Calculations on cyclo[C(CH₃)(SiH₃)CHCHCHCH] on Si-terminated PtSi(011) (axes b < a < c) with detailed balance with unit sticking on rev-vdW-DF2 (remark: this method missed its lab check on binding energies) yield a log10 k_des (s⁻¹) at 200 °C of 0.0, a log10 k_des (s⁻¹) at 300 °C of 3.2 and a log10 k_des (s⁻¹) at 400 °C of 5.5.
Calculations on the reaction MoCp(NH)* → Mo(NH)* + (Cp)* on Mo/N-terminated β-Mo2N(001) with harmonic transition-state theory on r2SCAN+rVV10//rev-vdW-DF2 (remark: the same calculation in rev-vdW-DF2 missed its lab check on barriers; the program warned about an electronic state; the saddle has no imaginary mode on a rigid slab; close to its periodic image, so may depend on the cell's size; a much lower path may exist; DFT didn't follow the whole path) yield a log10 of the backward rate constant in site⁻¹ s⁻¹ at 300 °C and unit coverages of 8.3.
With harmonic transition-state theory on optB88-vdW//rev-vdW-DF2, we obtain for the reaction Mo(acac)* + O* → Mo(CH3C(O)CC(CH3)O)* + OH* on Mo(110) (acac: acetylacetonate) (remark: the same calculation in rev-vdW-DF2 missed its lab check on barriers; the barrier may be far too high, as the path may not begin at the reactant's lowest pose) a log10 of the forward rate constant in site⁻¹ s⁻¹ at 200 °C and unit coverages of -5.2, a log10 of the forward rate constant in site⁻¹ s⁻¹ at 300 °C and unit coverages of -2.0, a log10 of the forward rate constant in site⁻¹ s⁻¹ at 400 °C and unit coverages of 0.2 and a log10 of the backward rate constant in site⁻¹ s⁻¹ at 300 °C and unit coverages of 4.0.
Calculations on Si on Mo's site in MoSi2 (I4/mmm) with PBEsol + defect scattering theory (remark: not checked against measurements; only the initial slope, as a whole at.% may add far less; may not be converged with the cell's size) yield an orientationally averaged specific residual resistivity (dilute limit) of 259 μΩ cm per at.%.
With r2SCAN, we obtain for a Si substitutional on Zn in rhombohedral GaInZnO₄ (R3m) a r_min(Si–O), charge state q = +2 of 1.67 angstrom and a displacement of Si from the lattice site in charge state +2 of 0.05 angstrom.
With DD-PBE0 on r2SCAN+rVV10 geometries, we obtain for GdScO₃ (perovskite) ((001) film at -2% biaxial strain, space group P21/m) (remark: not checked against measurements; 4f levels left out) a computed band-gap energy of 6.54 eV.
Calculations on the aq. reaction producing CH₃COOH + Si(OH)(GeH₃)₃ from CH₃C(O)OOH + SiH(GeH₃)₃ (undissociated molecules at 1 mol/L in pure water, no explicit solvent) with DLPNO-CCSD(T)/CBS//B3LYP-D4 plus ωB97M-V/SMD solvation (remark: checked against only a few measurements) yield a free energy of reaction ΔGr (T = 25 °C) of -408.5 kJ/mol.
Calculations on the tetragonal P42/nmc phase of ZrO₂ with Ge on 6.25% of the cation sublattice and charge-uncompensated vacancies on 3.12% of the O sublattice (stress-free, one quasi-random Zr30Ge2O62 cell) with r2SCAN+rVV10 (remark: this method missed its lab check) yield an average clamped static dielectric constant of 39.7, a lowest principal static dielectric constant at constant strain of 20.1, an intermediate principal clamped static permittivity ε^S of 46.3 and a highest principal static k value at fixed strain of 52.8.